PBE gives the beta-mercury(II) sulfide (110) surface (12.5 Å film) an electron affinity of 5.01 eV.
PBEsol gives the α-elemental boron (0001) surface in #166 (8.3 Å film) a work function of 4.91 eV. Experimentally, B (phase not stated) has a work function of 4.5 eV (photoelectric).
PBE predicts that BiVO4 (bismuth vanadium tetraoxide) in #125 (remark: doubtful: it includes the strain energy of another functional's geometry) has an energy of formation of -1.86 eV/atom.
PBEsol predicts that ordered InP0.6Sb0.4 in #44 (remark: without LO-TO splitting) has a top optical phonon of 322 cm-1.
MACE-MPA-0 (machine-learned potential) gives the AgCuAl3 (11-20) surface in #156 (4.2 Å film) a surface energy of 0.80 J/m2.
PBE gives the point defect P(C) in TiTaC2 in #166 (1 in 14) a density of states within about 0.4 eV of the Fermi level of 0.319 states/eV per atom.
HSEsol predicts that the In2GaAs3 (11-20) surface in #156 (6.3 Å film) has an ionization energy of 5.39 eV.
PBE predicts that BaSrInTaO6 in #139 has a volume of 14.6 Å³/atom.
optB88-vdW gives a sheet of WS2 in P63/mmc (2 layers) (remark: doubtful) a mean electron mass of 0.32 m_e.
PW91 gives the point defect As(Si) (next to 5 Si and 5 Ti) in ordered TiGe0.5Si1.5 in #5 (5.56% As) a density of states within about 0.4 eV of the Fermi level of 0.351 states/eV per atom.
PBE0@PBE gives the (100) surface of orthorhombic MgSiN2 in Pna21 (13.3 Å film) an ionization energy of 6.11 eV.
HSE06 predicts that the AgCu3O2 (0001) surface in #166 (12.3 Å film) has an ionization energy of 6.18 eV.